Computed values

* substitutional Cl at the Al site of the Σ5 (310)[001] symmetric tilt grain boundary in CsCl-type NiAl, 1 solute atom per 0.78 nm²: RPBE (remark: not checked against measurements; the solute relaxes over 1 Å off that site) solute segregation energy to the energetically preferred site from a substitutional site in bulk NiAl (negative if bound) -1.83 eV
* amorphous In-Ga-Zn oxide (In:Ga:Zn = 1:2:1), Ga atom (bonded to 5 O; 3.63 Å from the defect) at an O vacancy (charge 0; the missing O was bonded to 1 Ga and 3 Zn; nearest metals Zn at 1.5 Å, Zn at 1.6 Å, Zn at 1.6 Å, Ga at 2.7 Å and In at 3.5 Å): r2SCAN meta-GGA (remark: such values missed their lab check; a learned potential made the glass; the sign means little, as η is near 1) C_Q (e²qQ/h) of ⁷¹Ga 8.5 MHz, EFG asymmetry parameter η 0.99
* isolated neutral Al–Pd atom pair, putative electronic ground state: scalar-relativistic r2SCAN HOMO energy at 0.5 Å -6.04 eV, HOMO energy at 0.6 Å -5.54 eV, HOMO energy at 0.7 Å -5.06 eV, HOMO energy at 0.8 Å -5.30 eV, HOMO energy at 0.9 Å -4.74 eV, HOMO energy at 1 Å -3.72 eV
* wet-etch step in which HF<sub>2</sub>⁻(aq) breaks the Si-Si bond of Si(GeH<sub>3</sub>)(SiH<sub>3</sub>)(OH)-SiH<sub>3</sub> (cluster model of SiGe), 3 extra explicit H2O, [etchant] = 1 M, associative pathway: LC-ωPBE-D3(BJ)/SMD//B3LYP-D4 (remark: this method missed its lab check; the change with temperature is unreliable; rough, as its top isn't a saddle) common logarithm of the transition-state theory (TST) rate per bond per second in 1 molar etchant at 80 °C -2.5